Simulation summary

According to r2SCAN with HSE06's shift, non-crystalline Si₀.₄B₀.₃₉Al₀.₂₁O₁.₂₆N₀.₂₉ (remark: a learned potential made the glass) has a calculated Tauc gap of 6.106 eV and a refractive index at 633 nm of 1.592.

According to r2SCAN+rVV10, non-crystalline SiO₂-SrO-Al₂O₃ (33 mol% SrO and 3.1 mol% Al₂O₃, balance SiO₂) (remark: a learned potential made the glass) has a Cahill-Pohl minimum thermal conductivity at 300 K of 0.90 W/(m K), a Cahill-Pohl minimum thermal conductivity at high temperature of 1.0 W/(m K), a longitudinal speed of sound of 5.13 km/s and a transverse speed of sound of 2.88 km/s.

According to r2SCAN meta-GGA, non-crystalline In₂O₃-WO₃-Al₂O₃-HfO₂ (27.9 mol% WO₃, 17.1 mol% HfO₂ and 8.5 mol% Al₂O₃, balance In₂O₃) (remark: a learned potential made the glass) has a static dielectric constant of 15.700.

According to r2SCAN+rVV10, non-crystalline Te₇₁Ge₂₉ (remark: a learned potential made the glass; its conductivities tend to be high) has a Cahill-Pohl minimum thermal conductivity at 300 K of 0.24 W/(m K), a Cahill-Pohl minimum thermal conductivity at high temperature of 0.25 W/(m K), a longitudinal speed of sound of 2.23 km/s and a transverse speed of sound of 1.22 km/s.

According to r2SCAN+rVV10, amorphous Sb50P11Se39 (remark: a learned potential made the glass) has a density of 5.348 g/cm³, a Young's modulus of 26.181 GPa, a mean coordination of 2.773, a mean bond length of 2.679 Å and a formation energy of -0.052 eV/atom.

According to r2SCAN+rVV10, non-crystalline Si₀.₄₄N₀.₂₃H₀.₃₃ (mass density 2.417 g cm⁻³) (remark: a learned potential made the glass; this method failed its lab check; its conductivities tend to be low) has a Allen-Feldman thermal conductivity (600 K) of 0.915 W/(m K).

According to r2SCAN+rVV10, non-crystalline Si₀.₇₇B₀.₁₈C₀.₀₅ (mass density 2.479 g cm⁻³) (remark: a learned potential made the glass) has a harmonic heat capacity (500 K) of 0.918 J/(g K) and a harmonic heat capacity (600 K) of 0.949 J/(g K).

At the r2SCAN meta-GGA level, amorphous Al60Si26Hf14 oxide (remark: a learned potential made the glass) shows a static dielectric constant of 9.072.

At the r2SCAN+rVV10 level, non-crystalline Ta₂O₅-La₂O₃ (42 mol% La₂O₃, balance Ta₂O₅) (remark: a learned potential made the glass; this method failed its lab check; its conductivities tend to be low) shows a Allen-Feldman thermal conductivity at 300 K of 0.686 W/(m K) and a thermal diffusivity at 300 K of 0.311 mm²/s.

At the r2SCAN+rVV10 level, non-crystalline ZrO₂/Al₂O₃-doped HfO₂ (8.6 mol% ZrO₂ and 8.1 mol% Al₂O₃) (remark: a learned potential made the glass) shows a mean Born charge (Al) of 2.99 e, a mean Born charge (Hf) of 4.96 e, a mean Born charge (O) of -2.43 e and a mean Born charge (Zr) of 4.99 e.

At the r2SCAN+rVV10 level, non-crystalline In₂O₃-SnO₂-HfO₂ (27.4 mol% SnO₂ and 11.3 mol% HfO₂, balance In₂O₃) (remark: a learned potential made the glass; this method failed its lab check; its conductivities tend to be low) shows a Allen-Feldman thermal conductivity (600 K) of 0.887 W/(m K).

At the HSE06 hybrid DFT level, a substitutional Yb impurity at the Hf site in non-crystalline Hf₀.₃₃₃₃O₀.₆₆₆₇ (remark: this method failed its lab check; a learned potential made the glass) shows a standard deviation over sites of the transition level above valence band (0/-1) of 0.10 eV and a standard deviation over sites of the transition level above valence band (-1/-2) of 0.35 eV.